KAlTi₃O₈(201̄) surface [#8] by r²SCAN (remark: may be polar) => surface energy 1.30 J/m2
Cu₂Al₂TeSe₃(110) surface [#5] by r2SCAN+rVV10 => surface energy 0.60 J/m2
SrPbO₂(001) surface [#11] by r²SCAN => surface energy 0.06 J/m2
Ti₃PtN(001) surface [#63] by r²SCAN => surface energy 2.35 J/m2
AgZn₂InTe₄(102) surface [#82] by r2SCAN+rVV10 => surface energy 0.42 J/m2
LuBiO₃(101̄0) surface [#161] by r2SCAN+rVV10 => surface energy 1.19 J/m2
TiWRe(001) surface [#99] by r²SCAN => surface energy 3.23 J/m2
YMn₄In₄Al₄(101) surface [#139] by r²SCAN => surface energy 1.12 J/m2
double perovskite Sr₂MnMoO₆(010) surface [#14] by r2SCAN+U => surface energy 0.94 J/m2
ScAs₃S₆(022̄1) surface [#148] by r2SCAN+rVV10 (remark: perhaps lowered by a distortion) => surface energy 0.32 J/m2
CoRu₆Si(113) surface [#123] by r²SCAN => surface energy 2.33 J/m2
titanium(IV) carbonate(011) surface [#14] by r²SCAN => surface energy 0.60 J/m2
Sc₃ZnC(011) surface [#74] by r²SCAN => surface energy 1.52 J/m2
tetrafluoroethene(111̄) surface [#14] by r2SCAN+rVV10 => surface energy 0.11 J/m2
K₂SnBi(100) surface [#11] by r²SCAN => surface energy 0.30 J/m2
sodium zinc orthosilicate(100) surface [#7] by r2SCAN+rVV10 => surface energy 1.02 J/m2